| Crystal | Symmetry | Theory | Result |
|---|---|---|---|
| Sn5Bi | P6/mmm, No. 191 | r2SCAN | Bader partial charge averaged over Sn sites 0.02 e; Bader partial charge averaged over Bi sites -0.12 e |
| RbCa2NpBr8 | P2/m, No. 10 | r2SCAN+U | Bader partial charge averaged over Rb sites 0.84 e; Bader partial charge averaged over Ca sites 1.59 e; Bader partial charge averaged over Np sites 2.02 e; Bader partial charge averaged over Br sites -0.76 e |
| YRhSbO | P4/nmm, No. 129 | r2SCAN | Bader partial charge averaged over Y sites 2.11 e; Bader partial charge averaged over Rh sites -0.51 e; Bader partial charge averaged over Sb sites -0.15 e; Bader partial charge averaged over O sites -1.45 e |
| Ca2PdGa6 | P-3m1 | r2SCAN | Bader partial charge averaged over Ca sites 1.35 e; Bader partial charge averaged over Pd sites -0.97 e; Bader partial charge averaged over Ga sites -0.29 e |